DFT results

[WC] Co2AgPd (P2/m) (remark: doubtful: it includes the strain energy of another functional's geometry): mixing enthalpy with respect to R-3m CoAg and R-3m CoPd = 16.05 meV per atom
[DFT-PBE] Co4AgPd3 (R-3m) (remark: doubtful: it includes the strain energy of another functional's geometry): mixing enthalpy with respect to R-3m CoAg and R-3m CoPd = 15.26 meV per atom